{"compound": "Cu_Si at the CoSi2(111) (Si-terminated)/TaN(0001) (WC-type, Ta-terminated) coincidence interface", "system": "interfacial solute density of one atom per 0.86 nm², 7:12 surface cells in coincidence at 10.9°, TaN side strained by -2.2% and -2.2%", "method": "DFT (r2SCAN)", "remark": "not checked against measurements; an idealized interface, with no sites tried inside the TaN; the conductor would break within itself first", "EFS^seg, bulk CoSi2 substitutional site to CoSi2 fracture surface (negative if bound) [eV]": -0.28}